* magnesium zinc oxide Mg2ZnO3 (space group No. 129), uniaxially strained by +3% along [100]: PET-OMat-S (machine-learned potential) average volume per atom 10 A^3/atom